GAM run on RuNi₂Cu [R3m], (11-20) face, 5.1 Å film finished: work function = 4.30 eV
HSE06 run on AgInTe₂ [R3m] finished: calculated band gap = 0.00 eV [experiment: AgInTe2 (I-42d): band gap 0.93 eV]
PBEsol run on Ta2Ru [I4/mmm], (001) surface, 4.8 Å film finished: work function = 3.81 eV
PET-OMat-S (machine-learned potential) run on TaMoAs₄ [Cm], Zr_Ta, 1 in 6 finished: substitution energy = -0.84 eV